Computed values

| compound | symmetry | case | theory | remark | result |
|---|---|---|---|---|---|
| the aqueous cleavage of the Si-P bond of SiF3-PH2 (a cluster model of phosphorus-doped silicon) by HF2⁻ | - | 3 further explicit waters, etchant at 1 mol/L, associative path | LC-ωPBE-D3(BJ)/SMD//B3LYP-D4 | this method missed its lab check; rough, as its top isn't a saddle | Gibbs energy barrier at 25 °C (largest rise from the reactants or any minimum reached first) 34.6 kJ/mol; log10 of the Eyring rate per bond in s⁻¹ (25 °C, 1 mol/L of etchant) 6.7 |
| Ir in place of one Co atom 0.1 Å below the Co/Si-terminated CoSi(100) surface | - | - | BEEF-vdW on rescaled rev-vdW-DF2 geometries | the same calculation in rev-vdW-DF2 missed its lab check on pure metals | segregation energy (from the like site 4.3 Å deep, negative if this site is favored) -0.65 eV |
| acidic Al–Sb hydrolysis (cluster: AlCl2(H2O)-SbH2, model for: AlSb, etchant: aq. H3O⁺) | - | reactants plus 3 explicit H2O, etchant conc. 1 M, hydrolysis route | ωB97M-V/SMD//B3LYP-D4 | this method missed its lab check; the change with temperature is unreliable; the metal has fewer neighbors than in many solids, so may react far more easily than its film; the metal may hold too few waters; ωB97M-V's barriers on metals are below measured ones | Gibbs energy barrier at 80 °C (largest rise from the reactants or any minimum reached first) 50.8 kJ/mol; log10 of the Eyring rate per bond in s⁻¹ (80 °C, 1 mol/L of etchant) 5.4; Gibbs energy barrier at 160 °C (largest rise from the reactants or any minimum reached first) 66.3 kJ/mol; log10 of the Eyring rate per bond in s⁻¹ (160 °C, 1 mol/L of etchant) 5.0 |
| p(2×2) asymmetric-dimer phase of bare Si(100) | - | band of the Si-N stretch of N bonded to two C and Si (mixed with the symmetric N-C stretch of CH3 bonded to N; one mode per cell) at the reacting site after the step SiMe3(NMe2) → SiMe3* + NMe2*, 1.2 nm² per periodic cell | PBEsol | not checked against measurements; the product may have lower forms; rough, from few k-points | infrared intensity (per cell, summed over both in-plane directions) 21 km/mol |
| [Co(C10H13N2O8)(H2O)]⁻ = [Co(C10H12N2O8)(H2O)]²⁻ + H⁺ (aqueous) | - | ligand, in any protonation state: ethylenediaminetetraacetate | ωB97M-V/C-PCM//B3LYP-D4 with no outer waters and a literature proton hydration energy | the same calculation in ωB97M-V/SMD missed its lab check | pKa at 25 °C 3.7 |
| α-quartz SiO2(0001), geminal silanol density 9.7 nm⁻² | - | band of the Si-O stretch of OH bonded to Si (the lower in wavenumber of 2 such; one mode per cell), 1.4 nm² per periodic cell | r2SCAN+rVV10 | - | mean length of the stretching bonds 1.636 Å; Cartesian force constant between the bond's two atoms (along the bond) 24.8 eV/Å² |
| β-Si3N4(0001) with OH and NH coverages of 6.0 and 6.0 nm⁻² | - | etch step (*N)Si(OH)3 + H2O(g) + H2O(g) → *NH + H2O(g) + Si(OH)4(g) (H2O breaking the last Si-N back bond, with a second H2O as the proton's relay; once the site has reacted with 2 H2O), A_cell = 1.50 nm² | HSE06-D3(BJ)//r2SCAN+rVV10 with a ωB97M-V cluster correction | r2SCAN+rVV10 missed its lab check on barriers; a higher saddle may lie on the way; the reference surface relaxed to a lower form; the surface is metastable, as it has a lower form | activation barrier (from the adsorbed state) 2.15 eV; transition-state energy (relative to the separated reactants) 1.04 eV; reverse barrier (from the adsorbed products) 2.51 eV |
| RuO2 | P42/mnm | He trapped at a vacancy of Ru, He next to 6 O, including the vacancy's formation, He taken from He gas, removed Ru referred to the pure element | r2SCAN+rVV10 on rescaled r2SCAN geometries | not checked against measurements; run without spin, though r2SCAN would give the crystal moments | solution energy (without zero-point energy) 4.57 eV; solution energy (with zero-point energy from r2SCAN) 4.65 eV |
| reaction in which HO2⁻ in water oxidizes the silicon–silicon bond of the Si model cluster SiH(SiH3)2-SiH3 | - | no further explicit waters, etchant at 1 mol/L, an alternative to the lowest path found, multistep oxidation | LC-ωPBE-D3(BJ)/SMD//B3LYP-D4 | this method missed its lab check; rough, as a constrained structure stands in for a saddle; with so few waters the barrier may be far off | Gibbs energy barrier at 25 °C (largest rise from the reactants or any minimum reached first) 34.2 kJ/mol |
| gas-phase formation of B(CH3)(OH)2 and CH4 from B(CH3)2(OH) and H2O by protonolysis | - | - | ωB97X-D3(BJ) | - | reaction entropy at 298 K and 1 bar -16.4 J/(mol K); zero-point contribution to the reaction enthalpy 5.1 kJ/mol |
| the reaction AlH(CH3)2* → AlH(CH3)* + CH3* on Al-terminated RuAl(100) precovered with 11.2 CO per nm² | - | 1.07 nm² cell | harmonic transition-state theory on rev-vdW-DF2 | this method missed its lab check on clean surfaces' barriers; the layer rearranges into a higher form than its reference, and a lower one may exist; an adsorbed state may be short-lived; the barrier may be too low, as DFT didn't follow the whole path | log10 of the backward rate constant in s⁻¹ (300 °C, per site at unit coverages) 4.1 |
| Mo segregant at the Ta-terminated Rh(111)/WC-type TaN(0001) coincidence interface | - | on the highest-compression Rh site, 1 solute per 1.00 nm², 16:13 surface-cell ratio, 13.9° in-plane rotation, TaN under 1.5% and 1.5% strain | r2SCAN | not checked against measurements; an idealized interface, with no sites tried inside the TaN | segregation energy from a substitutional site in bulk Rh (negative if bound) 0.31 eV |
| zinc-blende SZn | F-43m, No. 216 | S-on-Zn antisite defect (SZn), charge +2, Cs symmetry, atom: the defect's S, with 2 S as neighbours | r2SCAN | the structure may be metastable in r2SCAN; the ground state's spin is unsure; the defect has a further local mode, which wasn't calculated | single-atom (Einstein) wavenumber (stiffest axis, with all other atoms held) 391 cm-1; single-atom (Einstein) wavenumber (middle axis, with all other atoms held) 310 cm-1; single-atom (Einstein) wavenumber (softest axis, with all other atoms held) 160 cm-1 |
| fragmentation of surface-bound Ta(CH3)3Cl2 into Ta(CH3)2Cl2 and CH3 adsorbates on Al-terminated Al3Ta(110) after preadsorption of 17.2 × 10¹⁴ H atoms/cm² | - | slab cell with a surface area of 1.4 nm² | harmonic transition-state theory on optB88-vdW//rev-vdW-DF2 | the same calculation in rev-vdW-DF2 missed its lab check on clean surfaces' barriers; the surface itself rearranges; the layer rearranges into a higher form than its reference, and a lower one may exist; the search may have missed a lower arrangement of the layer; may include a further rebuilding of the surface; only an estimate, as no saddle converged; may be too fast, as any rise to the separated fragments isn't counted; DFT didn't follow the whole path | log10 of the forward rate constant in s⁻¹ (200 °C) 2.0; log10 of the forward rate constant in s⁻¹ (300 °C) 3.8; log10 of the forward rate constant in s⁻¹ (400 °C) 5.1 |
| Re diffusion along the (10-12)[1-210] symmetric tilt grain boundary in hcp Ru | - | - | PBEsol | the same calculation in r2SCAN missed its lab check | energy of the substitutional Re above the most stable state of Re there 0.00 eV; energy of the pair of substitutional Re and a vacancy on Ru sites above the most stable state of Re there 1.70 eV |
| the aqueous cleavage of the Si-H bond of SiH(GeH3)2-H (a cluster model of SiGe) by HF2⁻ with NH4⁺ | - | 3 further explicit waters, etchant at 1 mol/L, its parts already together, associative path | ωB97M-V/C-PCM//B3LYP-D4 | this method missed its lab check | Gibbs energy barrier at 25 °C (largest rise from the reactants or any minimum reached first) 90.6 kJ/mol; log10 of the Eyring rate per bond in s⁻¹ (25 °C, 1 mol/L of preassociated etchant) -3.1 |